1. O diffusion along the Σ11 (113)[11̄0] symmetric tilt grain boundary in fcc Ir: DFT-PBEsol (remark: the same calculation in r2SCAN missed its lab check) E(substitutional O) − E(most stable O state there) 0.00 eV, energy of interstitial O above the most favourable O configuration there 0.51 eV
2. beta-Si3N4 [P63/m], Si on N's site next to Ti on Si's site, in its lowest form at each charge: DD-r²SCAN (remark: not checked against measurements) relaxation volume (charge state +1, electron reservoir at the VBM) 17.8 Å³, relaxation volume in charge state +1 with the Fermi level at the conduction band minimum 20.1 Å³, dE_f/dε_∥ ((001) biaxial strain, tension positive, charge state +1, E_F = E_VBM) -638 meV/%, strain sensitivity of the defect formation energy under [100] uniaxial tensile stress, signed minimum over orientations (q = +1, Fermi level at VBM) -326 meV/%, upper limit over orientations of the formation energy vs. tensile strain slope, uniaxial stress along [100], charge +1, Fermi energy at the valence band edge -84 meV/%
3. slab model of the antipolar orthorhombic Pbca ZrO₂ (001) surface (free-standing, 6 cation layers), indexed using lattice constants 10.1 × 5.3 × 5.1 Å, uncoated, 1 V_O and 2 Zr-site Y per lateral cell of 53 Å², dopants confined to the outermost cation plane: r²SCAN+rVV10 (remark: not checked against measurements; includes a lasting rearrangement of the host) dopant-induced mean bond-vector change of cation layer 1 (layers counted from the face near the dopants) 0.74 Å, dopant-induced mean bond-vector change of cation layer 2 (layers counted from the face near the dopants) 0.34 Å, dopant-induced mean bond-vector change of cation layer 3 (layers counted from the face near the dopants) 0.14 Å, dopant-induced mean bond-vector change of cation layer 4 (layers counted from the face near the dopants) 0.03 Å, dopant-induced mean bond-vector change of cation layer 5 (layers counted from the face near the dopants) 0.02 Å, dopant-induced mean bond-vector change of cation layer 6 (layers counted from the face near the dopants) 0.01 Å
4. amorphous In-Ga-Zn oxide (In:Ga:Zn = 2:1:3), Zn atom (bonded to 4 O; 3.73 Å from the defect) at an O vacancy (charge 0; the missing O was bonded to 1 In and 2 Zn; nearest metals Zn at 1.2 Å, In at 1.8 Å, Zn at 2.5 Å, Zn at 3.3 Å and Zn at 3.3 Å): HSE06 on r²SCAN geometries (remark: such values missed their lab check; a learned potential made the glass) QCC C_Q for Zn-67 -23.2 MHz
5. shorted ZrO₂-based FeCAP (Pca21 phase, (111) orientation) with V(111) electrodes, 6 metal-cation planes, bcc V coherently strained to the film, abrupt and single-domain, polarization relative to the cubic fluorite phase, counting from the interface the polarization points away from: r²SCAN+rVV10 (remark: not checked against measurements; an electrode reconstructed) electronic density of states D(E_F) in cation layer 1 0.12 per eV per cation, electronic density of states D(E_F) in cation layer 2 0.0067 per eV per cation, electronic density of states D(E_F) in cation layer 3 0.00047 per eV per cation, electronic density of states D(E_F) in cation layer 4 0.00046 per eV per cation, electronic density of states D(E_F) in cation layer 5 0.0081 per eV per cation, electronic density of states D(E_F) in cation layer 6 0.13 per eV per cation
6. hydrogen-terminated Si(111) surface with one H atom bonded to each topmost Si, reaction Si-H* + Zr(NMe2)4 → Si-Zr(NMe2)3* + HNMe2 (ligand exchange on a hydrogen-ended surface), 1.15 nm² supercell: r²SCAN+rVV10 transition-state shift in the cell's outward dipole with respect to the surface before the reaction step 0.93 e Å, q_Hirshfeld(reacting Si) at the TS -0.04 e, q_Hirshfeld(reacting H) at the TS 0.00 e, q_Hirshfeld(reacting Zr) at the TS 0.94 e, q_Hirshfeld(reacting N) at the TS -0.18 e, Δμ_z per cell (z outward, surface after the step minus surface before, any gaseous product removed) 0.69 e Å
7. amorphous HfO₂ surface at a coverage of 6.7 F atoms per nm², F atom (bonded to Hf of the surface) of intact adsorbed ClF3, surface concentration Γ = 0.84 nm⁻²: r²SCAN+rVV10 (remark: one small patch, and a learned potential made the glass; the surface is metastable, as it has a lower form; partly dissociated, with a bond stretched by over 18%; at best metastable, as a reacted form is lower) bond length between adsorbate F and surface Hf 2.14 Å, Δz above the uppermost heavy atom of the adsorbate-free surface -1.6 Å
8. p(2×2)-O on Ru(0001) at a quarter monolayer in hcp hollows, band of the antisymmetric Ru-O stretch of O bonded to four Ru (the higher in wavenumber of 2 such; one mode per cell) at the reacting site after the step RuCp2 → Ru(C5H5)* + C5H5*, cell area 1.0 nm²: r²SCAN+rVV10 (remark: the product may have lower forms) average bond length for the stretching mode 2.029 Å, bond-projected interatomic force constant in Cartesian coordinates 6.2 eV/Å²
9. tetragonal SrTiO₃(001) (SrO termination), clean at the outset, carrying 5.0 adsorbed HBr per nm², 1.21 nm² surface cell: rev-vdW-DF2//r²SCAN+rVV10 (remark: a rebuilt layer, which a real surface needn't reach) modification-induced vacuum level shift, measured against the potential deep inside the slab 2.73 eV
10. Al(N(CH3)2)3 adsorbed on Al-terminated θ-CuAl2(001) precovered with 2.2 hfac per nm², 1.83 nm² cell, hfac: hexafluoroacetylacetonate: RPBE//rev-vdW-DF2 (remark: the same calculation in rev-vdW-DF2 missed its lab check on clean surfaces; the surface itself rearranges; the layer rearranges into a higher form than its reference, and a lower one may exist; the layer has a lower arrangement that the search missed; the search may have missed a lower arrangement of the layer) adsorption energy, with more negative values meaning stronger binding 1.63 eV
11. cubic rhodium aluminide [Pm3̄m], Sn diffusion via vacancies, substitutional on the Al site, paired with V_Al: PBEsol on r²SCAN geometries (remark: not checked against measurements; activation energies built on it missed their lab check) migration barrier in all three dimensions 2.26 eV, highest saddle-point energy for solute jumps, relative to the most stable solute–vacancy pair 2.26 eV
12. aqueous conversion of [Mn(HNO3)(OH)(H2O)4]²⁺ (octahedral, quintet, ligand bound by 1 O, protonated at O) to [Mn(NO3)(H2O)4]²⁺ (octahedral, quintet, ligand bound by 2 O), balanced by liquid water; ligand, in any protonation state: nitrate: ωB97M-V/SMD//B3LYP-D4 with no outer waters (remark: not checked against measurements) Gibbs energy change under standard-state conditions at 25 °C 9.8 kJ/mol
13. the gas-phase dissociation Zr(OMe)4(NCMe) → Zr(OMe)3(NCMe) + OCH3, NCMe: acetonitrile: ωB97M-V//ωB97X-D3(BJ) (remark: not checked against measurements) ΔE_diss(0 K) 4.16 eV
14. corundum (alumina), Al-site Cr, q = -1, spin state 2S = 4: DFT-r2SCAN interatomic distance r(Cr–O) to the 5th closest O atom 2.17 Å, spring constant along the line from chromium to the 5th closest oxygen atom 3.9 eV/Å², interatomic distance r(Cr–O) to the 6th closest O atom 2.19 Å, spring constant along the line from chromium to the 6th closest oxygen atom 3.9 eV/Å²
15. aluminum nitride, Al-site Ta, charge -1, spin 3/2, about Cs symmetry, nucleus: N with 4 Al at 1.85 to 1.91 Å, 3.53 Å from the atom with the most spin: DFT-HSE06 (remark: sensitive to the k-mesh) p-orbital spin population in the atom's PAW sphere 0.032 electrons
16. amorphous oxide with a metal composition of In:Ga:Zn = 3:1:1, O atom (neighbours Zn at 1.96 Å (which has 3 O), Ga at 1.97 Å (5 O), In at 2.26 Å (6 O), In at 2.28 Å (5 O)), pristine structure from quench run 8, 1 eV line broadening, absolute energy scale set by the measured peak of ZnO: r²SCAN with a full core hole (remark: such values missed their lab check; a learned potential made the glass) O K-edge XANES onset energy at σ = 0.25 Mb 531.98 eV, O K-edge XAS intensity-weighted average energy (IWAE, 528–548 eV) 538.43 eV, O K-edge XAS peak position (1st of 2 peaks) 534.1 eV, absorption peak position E_peak at the O K edge (peak 2 of 2) 539.2 eV
17. SiCl₄(a) → SiCl₃(a) + Cl(a) on Si-terminated t-WSi₂(112) predosed to a coverage of 2.4 O atoms/nm², surface cell area 1.24 nm²: rev-vdW-DF2 (remark: this method missed its lab check on clean surfaces' barriers; the surface itself rearranges; the layer has a lower arrangement that the search missed; counts from the reactant's rearranged layer; the top may be too high, as its layer is in a higher form than the reactant's) reverse barrier height, E_b,rev, from products at infinite separation on the surface 2.49 eV
18. bare Si₀.₅Ge₀.₅(100) in the p(2×2) buckled-dimer reconstruction, C atom (bonded to 3 H and Al; one of 2 alike) of intact adsorbed AlMe2Cl, surface concentration Γ = 0.82 nm⁻²: HSE06 ΔSCF on r²SCAN+rVV10 geometries (remark: not checked against measurements; one random arrangement of the alloy; at best metastable, as a reacted form is lower) C 1s BE shift from the vapor-phase Me2AlCl value for C with bonds to 3 H and Al -1.65 eV
19. ZnO (P63mc) with Nb on 1.39% of the Zn sites (5.9×10²⁰ cm⁻³), periodic array of neutral dopants, at the undoped r2SCAN lattice, site symmetry m, no spin-orbit coupling: DFT-r2SCAN (remark: not checked against measurements; another form is close in energy, and other methods may prefer it) Fermi level relative to the conduction band minimum in the rigid-band model of the undoped host with the same number of electrons 1.216 eV, density of states at the Fermi energy for a rigid-band model of the pristine host with equal electron density 2e+21 per eV per cm³
20. first intermediate in the aqueous cleavage of the Ti-O bond of Ti(OSiH3)2(OH)-OSiH3 (a cluster model of a silicate of Ti) by F⁻, 3 further explicit waters, etchant at 1 mol/L, a path on which the metal first binds the new group; at this point: with the bond whole and a new group other than water on the metal: ωB97M-V/SMD//B3LYP-D4 Wiberg bond index of the Ti–O bond to the leaving group 0.77, intrinsic atomic orbital (IAO) charge on the Ti center 1.49 e, net atomic charge of the leaving O from IAO population analysis -0.92 e, Wiberg bond index of the newly formed Ti–F bond 0.62
21. hydroxylated monoclinic ZrO2(-111), with 2.3 terminal OH, 2.3 bridging OH and 2.3 H2O per nm², reaction O-H* + SiH3(NiPr2) → O-SiH3* + HNiPr2 (first ligand exchange), 1.33 nm² cell: ωB97M-V//r²SCAN+rVV10 (remark: not checked against measurements) energy of the separated products relative to the separated reactants, at the best site found -0.99 eV
22. hexagonal tungsten carbide [P6̄m2], Zn diffusion via vacancies, substitutional on the W site, paired with V_W: optB86b-vdW on r²SCAN geometries (remark: not checked against measurements) vacancy–solute binding energy, positive for attraction 0.60 eV
23. hydroxylated α-cristobalite SiO₂(101) (single silanols, 4.9 OH/nm²), O atom (in C13H17O4Zr; bonded to C and Zr; accepting 2 H bonds from O) of the adsorbed product of the step O-Zr(MeCp)2(OMe)* + O3 → O-Zr(MeCp)(OMe)(MeCpO3)* (earlier: Zr(MeCp)2Me(OMe) binds at O-H and loses Me as CH4), surface concentration Γ = 0.61 nm⁻²: PBEsol ΔSCF on r²SCAN+rVV10 geometries (remark: not checked against measurements; the product may have lower forms) core-level O 1s binding-energy shift (relative to O bonded to C and Zr in gaseous Zr(MeCp)2Me(OMe)) 1.35 eV
24. the gas-phase dissociation MoCl5(OSiMe3)⁻ → MoCl5⁻ + OSiMe3: ωB97M-V//ωB97X-D3(BJ) (remark: not checked against measurements; far from the other functionals) reaction energy for dissociation at 0 K 2.68 eV
25. h-BN [P63/mmc], B on N's site, at the measured lattice, charge -1, spin 1/2, about C3v symmetry, nucleus: N with 3 B at 1.44 to 1.45 Å, 3.27 Å from the atom with the most spin, mean of 3 alike: PBEsol on HSE06 geometries isotropic hyperfine parameter A_iso of ¹⁴N 3.58 MHz, axial part b of the ¹⁴N hyperfine interaction (A∥ = a_iso + 2b) 0.88 MHz, e²Qq/h (¹⁴N) 0.10 MHz, Voronoi spin population of the atom 0.019 electrons
26. bixbyite indium oxide, In-site vanadium, charge 0, spin 1, on the In site with 6 O at a mean 2.19 Å, about C2 symmetry, nucleus: In with 6 O at 2.13 to 2.24 Å, 3.82 Å from the atom with the most spin, mean of 2 alike: DD-PBE0 on HSE06 geometries (remark: the isotropic part lacks core polarization) isotropic part of the ¹¹⁵In hyperfine interaction 13.9 MHz, anisotropic ¹¹⁵In hyperfine interaction constant b (A∥ = a + 2b) 0.59 MHz
27. bare Ni(111) surface, ordered monolayer of the phosphonic acid C18H39O3P (R-PO(OH)2 → RPO3* + H2, R = octadecyl): BEEF-vdW on rev-vdW-DF2 geometries (remark: not checked against measurements; a small difference, which magnifies errors) ΔE_rxn per additional molecule for a coverage change from 3.21 to 3.85 nm⁻² (exothermic if negative) 0.3 eV, ΔE_rxn per additional molecule for a coverage change from 3.85 to 4.81 nm⁻² (exothermic if negative) -1.2 eV
28. polar orthorhombic (Pca21) Hf0.5Zr0.5O2 with Ba on 3.12% of the cation sites and compensating vacancies on 1.56% of the O sites, (111) film at 0% biaxial strain, one quasi-random Zr16Hf15BaO63 cell, uniform polarization reversal with oxygen crossing the cation planes, through Pbcm: DFT (LDA) (remark: the same calculation in r2SCAN+rVV10 missed its lab check; real films switch at far lower fields) ideal coercive field from the steepest point of the switching energy profile, forward 18.9 MV/cm, intrinsic coercive field from the maximum slope of the switching path, backward 17.6 MV/cm
29. tetragonal Ru₂Al₃ [I4/mmm], Al-site W, lowest of the nonequivalent sites, elemental-reference or zero-vacancy-energy bounds for the rich limits, equilibrium with other compounds disregarded: optB86b-vdW on r²SCAN geometries (remark: not checked against measurements) defect formation energy of dissolved W, Ru-rich chemical potentials, bulk W reference -0.16 eV, defect formation energy of dissolved W, Al-rich chemical potentials, bulk W reference 0.96 eV
30. the aqueous cleavage of the Si-Ge bond of SiH2(GeH3)-GeH3 (a cluster model of SiGe) by HF with acetic acid, 3 further explicit waters, etchant at 1 mol/L, its parts already together, associative path: LC-ωPBE-D3(BJ)/SMD//B3LYP-D4 (remark: this method missed its lab check) complexation free energy at 25 °C (reactant complex minus separated reactants) 27.1 kJ/mol
31. near-interfacial V_O defect with one S atom added, a-SiO₂ on a-InGaZnO₄, model #2, 1.3 angstroms inside the InGaZnO₄ (amorphous) from interface 2: DFT-r2SCAN (remark: one site in one model; a lower structure may be missing; the passivant doesn't stay bonded at the defect; an unsure charge correction; its depth differs with its charge; not checked against measurements) binding energy E_b referenced to an isolated S atom, positive for a bound state, for the Fermi level at the valence band maximum of amorphous InGaZnO₄ 6.40 eV
32. amorphous oxide with a metal composition of In:Ga:Zn = 2:3:1, O atom (bonded to 1 In and 2 Ga; 3.07 Å from the defect) at an O vacancy (charge +2; the missing O was bonded to 2 Ga and 1 Zn; nearest metals Zn at 2.2 Å, In at 2.5 Å, Ga at 2.7 Å, Ga at 3.0 Å and Zn at 3.2 Å): DFT-r2SCAN (remark: not checked against measurements; a learned potential made the glass; without the cell's charged background, about 0.2 eV higher per unit of positive charge; with the core hole its sign may differ) initial-state O 1s core-level shift (CLS) from the mean O binding energy in the defect-free film -0.05 eV, O 1s binding energy shift without final-state effects, relative to the same atom in the absence of the defect 0.18 eV